Calculated properties

the RPA on formation and cohesion (on r2SCAN's orbitals) predicts that LaCo2Ga5 [#71] (remark: from ferromagnetic hcp Co) has a RPA energy of formation ΔEf of -0.44 eV atom⁻¹. hybrid DFT (HSE06) predicts that Ca2In2O5 [#62] has a computed lowest direct bandgap of 2.68 eV and a computed band gap with SOC of 2.67 eV. DFT (r2SCAN) predicts that MnFe5Al6 [#12] has an incompressibility of 113 GPa. DFT (r2SCAN) predicts that TiMoSi [#62] has a G of 108 GPa and a Young's modulus (Y) of 274 GPa.